DFT results

zinc-blende InP (F-43m, #216), indium-on-phosphorus antisite (InP), charge +3, spin 1/2, about Cs symmetry, nucleus: In with 3 P at 2.49 to 2.56 Å and 1 In at 2.87 Å, 2.87 Å from the atom with the most spin, mean of 2 alike by HSE06 hybrid DFT (remark: this charge is never the stable one; the isotropic part lacks core polarization) → principal ¹¹⁵In hyperfine coupling constant of smallest magnitude 97.8 MHz, principal ¹¹⁵In hyperfine coupling constant of intermediate magnitude 101 MHz, largest-magnitude principal value of the ¹¹⁵In hyperfine tensor 306 MHz
c-In2O3, substitutional beryllium impurity at the indium site (BeIn), charge 0, spin 1/2, on the In site with 6 O at a mean 2.19 Å, about C1 symmetry, nucleus: In with 6 O at 2.14 to 2.28 Å, 2.25 Å from the atom with the most spin by HSE06 hybrid DFT (remark: a lower, rearranged state exists; the isotropic part lacks core polarization) → principal ¹¹⁵In hyperfine coupling constant of smallest magnitude -67.6 MHz, principal ¹¹⁵In hyperfine coupling constant of intermediate magnitude -69.5 MHz, largest-magnitude principal value of the ¹¹⁵In hyperfine tensor -74.5 MHz